Calculated properties

Task: estimate the ωB97X-D3(BJ) result for the transition state of the gas-phase protolysis Pt(CH3)3Cp + HBr → Pt(CH3)2CpBr + CH4 (step 2 of the 2-step singlet mechanism).
Answer: hydrogen–carbon distance for the bond that the reaction forms 1.15 Å and H-C Mayer bond order (bond formed by the reaction) 0.74

Q: What does ωB97X-D3(BJ) give for the transition state for the gas-phase protolysis reaction Si(CH3)4 + HI → SiI(CH3)3 + CH4 (singlet-state reaction)?
A: The H-C distance (forming bond) is 1.20 Å and the Mayer bond order (MBO) of the H–C bond being formed is 0.58.

Q: What does ωB97X-D3(BJ) give for the product complex of the gas-phase protolysis Ni(CH2CHCH2)Cp + HBr → NiCpBr + CH3CHCH2 (singlet)?
A: The hydrogen–carbon distance for the bond that the reaction forms is 1.10 Å and the H-C Mayer bond order (bond formed by the reaction) is 0.96.

Q: What does ωB97X-D3(BJ) give for an intermediate of the gas-phase protolysis Ru(CH2CHCH2)2(cod) + HCl → Ru(CH2CHCH2)(cod)Cl + CH3CHCH2 (singlet, whose only reacting bonds are the old Ru-C and the new H-C; cod: 1,5-cyclooctadiene)?
A: The hydrogen–carbon distance for the bond that the reaction forms is 1.21 Å and the H-C Mayer bond order (bond formed by the reaction) is 0.62.